DFT results

* a-SiCN:H (39 at.% H, Si$_{36}$N$_{22}$C$_{28}$H$_{54}$), reaction Si-H + HBr → Si-Br + H2 of one molecule with one Si-H bond, at one 1.49 Å bond picked as typical, with the attacked Si bonded to 2 H and 2 C, and the leaving H to 1 Si, with the molecule beside it, before it reacts: r2SCAN+rVV10 (remark: the glass is a bond-switching model) Bader charge of the attacked Si 2.70 e, Bader charge of the leaving H -0.66 e, Bader charge of the molecule's Br -0.18 e, Bader charge of the transferred H 0.16 e
* hydrogenated amorphous silicon carbide (a-SiC:H, 42 at.% H, Si$_{40}$C$_{44}$H$_{60}$ cell), reaction Si-H + HF → Si-F + H2 of one molecule with one Si-H bond, at one 1.49 Å bond picked as typical, with the attacked Si bonded to 2 H and 2 C, and the leaving H to 1 Si, with the molecule beside it, before it reacts: r2SCAN+rVV10 (remark: the glass is a bond-switching model) Bader charge of the attacked Si 2.69 e, Bader charge of the leaving H -0.68 e, Bader charge of the molecule's F -0.79 e, Bader charge of the transferred H 0.70 e
* methyl-terminated OSG (SiCOH) with Me/Si ≈ 0.67 (Si$_{27}$C$_{18}$O$_{45}$H$_{54}$ cell), reaction Si-O + CH3OH → Si-OCH3 + H-O of one molecule with one Si-O bond, transition structure for scission of a representative 1.62 Å bond in a 145° Si–O–Si bridge, target Si bound to 4 O, departing O to 2 Si: r2SCAN+rVV10 (remark: the glass is a bond-switching model) Bader charge of the attacked Si 3.25 e, Bader charge of the leaving O -1.53 e, Bader charge of the molecule's O -1.32 e, Bader charge of the transferred H 0.65 e